Mg on C's site next to a vacancy of C in C in Fd-3m (charge -1, spin 3/2, about C2h symmetry, nucleus: C with 4 C at 1.54 to 1.55 Å, 2.42 Å from the atom with the most spin, mean of 4 alike) was studied in PBEsol on HSE06 geometries (remark: the ground state is unsure; not a gapped ground state in this method), where its isotropic ¹³C hyperfine coupling a equals 7.22 MHz, its axial ¹³C hyperfine coupling b (A∥ = a + 2b) equals 1.39 MHz and its net spin on the atom (in its Voronoi cell) equals 0.030 electrons.
As on Si's site next to Mg on Si's site in 4H-SiC in P63mc (4H polytype, charge 0, spin 1/2, on the quasi-cubic site of Si and the quasi-cubic site of Si, about C1 symmetry, nucleus: C with 4 Si at 1.88 to 1.90 Å, 2.87 Å from the atom with the most spin, the lower in isotropic coupling's size of 2 such) was studied in DD-PBE0 on HSE06 geometries, where its isotropic ¹³C hyperfine coupling a equals 14.6 MHz, its axial ¹³C hyperfine coupling b (A∥ = a + 2b) equals 6.86 MHz and its net spin on the atom (in its Voronoi cell) equals 0.062 electrons.